First-principles data

B2NAs (P-4m2) | r2SCAN | lowest zone-center optical phonon frequency (negative if imaginary): 324.8 cm^-1
rhombohedral Re2SSeTe2 (R3m, no. 160) | r2SCAN+rVV10 | theoretical band-gap energy: 0.00 eV